Q: What does RPBE at r2SCAN's lattice give for the complex formed by Fe at the Ga position and a native N interstitial in α-GaN (Cs geometry, charge q = 0)?
A: The N-N bond distance at the defect site is 1.332 angstrom.

Q: What does r²SCAN give for the complex formed by N at the O position and N at the O position in cubic MgO (Fm-3m) (defect charge +4, point group C2v)?
A: The N-N bond distance at the defect site is 1.129 angstrom and the total magnetic moment (spin contribution) is 0 Bohr magnetons.